Formula & Space group & System & Theory & Result \\
\hline
rhombohedral CaHfO$_3$ (calcium hafnate) & R$\bar{3}$ & (10$\bar{1}$1)-oriented surface, film thickness 9.1 Å & DFT-PBEsol & ionization potential 5.21 eV \\
rhombohedral BaGdO$_2$ & R$\bar{3}$m & - & DFT-PBEsol & unit cell dimension a 3.545 Å; unit-cell edge length c 18.52 Å; calculated density 8.071 g/cm³; average nearest-neighbor distance ⟨d$_{NN}$⟩ 2.474 Å; shortest interatomic contact 2.368 Å \\